1. reaction Rh(EtCp)(CO)2* → Rh(EtCp)(CO)* + CO* on Rh(111) precovered with 10.2 H per nm², lateral cell area: 1.57 nm²: rev-vdW-DF2 d_TS(Rh-C), breaking bond 2.54 Å, imaginary frequency of the transition state (magnitude, rigid slab) 100 cm^-1, q_Bader(ads) at the TS 0.04 e, ΔZPE‡ (forward) -0.02 eV
2. reaction RhCl(CO)2* → RhCl(CO)* + CO* on Si-terminated MnP-type RhSi(011) (axes b < a < c) precovered with 7.6 I per nm², lateral cell area: 1.58 nm²: rev-vdW-DF2 (remark: the layer rearranges into a higher form than its reference, and a lower one may exist) d_TS(Rh-C), breaking bond 3.11 Å, imaginary frequency of the transition state (magnitude, rigid slab) 19 cm^-1, q_Bader(ads) at the TS -1.19 e, ΔZPE‡ (forward) -0.01 eV